Computed values

compound  case  functional  remark  isotropic ¹¹⁵In HFCC [MHz]  principal hyperfine parameter Aii of ¹¹⁵In (smallest in magnitude) [MHz]  ¹¹⁵In hyperfine coupling tensor principal component (intermediate in magnitude) [MHz]  principal value of A(¹¹⁵In) with the largest magnitude [MHz]
amorphous InGaZnO4 of low density (4.75 g/cm³)  In atom (neighbours O at 2.07, 2.15 and 2.23 Å; nearest metal Zn at 3.19 Å; 2.91 Å from the defect) with the most spin in its sphere at an O vacancy holding one H (charge 0; as H on metal; the missing O was bonded to 2 In, 1 Ga and 1 Zn; nearest metals Zn at 2.0 Å, Ga at 2.2 Å, In at 2.6 Å, In at 2.9 Å and Ga at 3.2 Å)  HSE06 on r2SCAN geometries  not checked against measurements; a learned potential made the glass; this method's Ga and In couplings were 30 to 70% too small in two measured radicals; the isotropic part lacks core polarization; this form is never the stable one in HSE06  7246  7153  7157  7428